Simulation summary

IrNb7 in I4/mmm, keeping the V7Ir lattice by HSE06 -> density of electronic states g(E) within roughly 0.2 eV on either side of the Fermi level 0.493 states/eV per atom
Nb3S5Se in P3m1 by r2SCAN+D3(BJ) -> density of electronic states g(E) within roughly 0.2 eV on either side of the Fermi level 0.928 states/eV per atom
V2Ta2CN3 in Pmm2 by vdW-DF-cx (remark: doubtful: the average over energy may be far from the value at the Fermi level itself, and can even change the other way) -> density of electronic states g(E) within roughly 0.2 eV on either side of the Fermi level 0.463 states/eV per atom
BiZr3 in P63/mmc by HSE06 -> density of electronic states g(E) within roughly 0.2 eV on either side of the Fermi level 0.938 states/eV per atom
CuPdBa2 in Amm2 by AM05 -> density of electronic states g(E) within roughly 0.2 eV on either side of the Fermi level 0.682 states/eV per atom, mean Fermi speed 4.010 10⁵ m/s
ZnAu2Pt in I-4m2 by r2SCAN+rVV10 -> density of electronic states g(E) within roughly 0.2 eV on either side of the Fermi level 0.231 states/eV per atom, mean Fermi speed 11.14 10⁵ m/s
MnNi3Ga2 in P-3m1, +1.5% biaxial strain in the (0001) plane by LDA (VWN) -> density of electronic states g(E) within roughly 0.2 eV on either side of the Fermi level 0.620 states/eV per atom, spin polarization near the Fermi level -27.30 %, largest atomic spin magnetic moment 3.269 μ_B
CeHCl2 in P63/mmc by rVV10 -> density of electronic states g(E) within roughly 0.2 eV on either side of the Fermi level 1.546 states/eV per atom, spin polarization near the Fermi level 100 %, largest atomic spin magnetic moment 0.897 μ_B
TiZr3O in Pm-3m by LDA -> density of electronic states g(E) within roughly 0.2 eV on either side of the Fermi level 0.811 states/eV per atom
hexagonal InNi3, (11-20) in-plane biaxial strain of +4.5%, no out-of-plane cell relaxation by vdW-DF -> density of electronic states g(E) within roughly 0.2 eV on either side of the Fermi level 1.502 states/eV per atom, spin polarization near the Fermi level -9.97 %, largest atomic spin magnetic moment 0.052 μ_B
Zn2AuLa3 in P4/mmm by r2SCAN+D3(BJ)-ATM -> density of electronic states g(E) within roughly 0.2 eV on either side of the Fermi level 0.903 states/eV per atom
MgPd2Ca2 in Immm by vdW-DF-cx -> density of electronic states g(E) within roughly 0.2 eV on either side of the Fermi level 0.422 states/eV per atom
3R-NbSe2 in R3m, +0.5% biaxial strain in the (0001) plane by r2SCAN+D3(BJ) -> density of electronic states g(E) within roughly 0.2 eV on either side of the Fermi level 0.937 states/eV per atom, mean Fermi speed 2.312 10⁵ m/s, strain energy E_s 0.779 meV atom⁻¹, mean biaxial stress (tension positive) 0.991 GPa
In2Bi in P63/mmc by r2SCAN+SOC -> density of electronic states g(E) within roughly 0.2 eV on either side of the Fermi level 0.400 states/eV per atom
LaZnSi in P63/mmc by HSE06 -> density of electronic states g(E) within roughly 0.2 eV on either side of the Fermi level 0.552 states/eV per atom, Hill shear modulus 63.13 GPa, Young's modulus E in the Hill approximation 149.8 GPa, C11 180.4 GPa, C12 39.37 GPa, C13 41.00 GPa
AgSn in I41/amd by r2SCAN -> density of electronic states g(E) within roughly 0.2 eV on either side of the Fermi level 0.335 states/eV per atom, mean Fermi speed 10.58 10⁵ m/s, orientationally averaged unscreened plasma frequency 7.114 eV, intraband plasma frequency ω_p (E ∥ ab) 6.845 eV, Drude ħω_p (c-axis component) 7.624 eV, orientation-averaged ρλ product 11.10 10⁻¹⁶ Ω m²
Fe2Ni3Co in P2/m by HSE06 (remark: doubtful: the cell isn't fully relaxed) -> density of electronic states g(E) within roughly 0.2 eV on either side of the Fermi level 0.344 states/eV per atom, spin polarization near the Fermi level -40.74 %, largest atomic spin magnetic moment 3.376 μ_B
PbMn3 in Fm-3m, keeping the Mn3Ge lattice by PBEsol (remark: doubtful) -> density of electronic states g(E) within roughly 0.2 eV on either side of the Fermi level 0.768 states/eV per atom, mean Fermi speed 2.140 10⁵ m/s, spin polarization near the Fermi level 70.26 %, largest atomic spin magnetic moment 2.422 μ_B
Sn2ZrTe6 in C2/m by BEEF-vdW (remark: doubtful: it relaxed to a cell whose proportions differ from the given one's by over 8%) -> density of electronic states g(E) within roughly 0.2 eV on either side of the Fermi level 0.596 states/eV per atom
Sr2PdZn in R3m by r2SCAN+SOC -> density of electronic states g(E) within roughly 0.2 eV on either side of the Fermi level 0.574 states/eV per atom, mean Fermi speed 5.345 10⁵ m/s
Cu4Pd in I4/m, +0.75% strain applied along the [001] axis by HSE06 -> density of electronic states g(E) within roughly 0.2 eV on either side of the Fermi level 0.245 states/eV per atom, strain energy E_s 0.186 meV atom⁻¹, uniaxial normal stress (compression negative) 0.515 GPa
Sn4Cu in Ccce by LDA -> density of electronic states g(E) within roughly 0.2 eV on either side of the Fermi level 0.438 states/eV per atom
WAs2 in C2/m by SCAN -> density of electronic states g(E) within roughly 0.2 eV on either side of the Fermi level 0.337 states/eV per atom
LiAu3Y4 in P4/mmm by vdW-DF2 -> density of electronic states g(E) within roughly 0.2 eV on either side of the Fermi level 0.716 states/eV per atom